Calculations on Hf₃Ti₃AuAl₂ in Amm2 with MACE-MPA-0 (machine-learned potential) yield a lowest zone-centre optic mode frequency (negative when imaginary) of 57.49 cm⁻¹.